Simulation summary

## adsorbed CH3 on Ru(0001) bearing 1.3 preadsorbed 1,1,1,5,5,5-hexafluoroacetylacetonate (hfac) groups per nm², 1.59 nm² cell, hfac: hexafluoroacetylacetonate
rev-vdW-DF2 results
nearest surface Ru distance from adsorbate C: 2.29 angstrom
longest C–H bond in the adsorbed species: 1.13 angstrom